Crystal; Space group; Functional; Remark; Magnetization M [μ_B/atom]
Y3MoSe6; R-3; HSE06 hybrid DFT; doubtful; 0.30
V4O9; Pnma; DFT-LDA; -; 0.13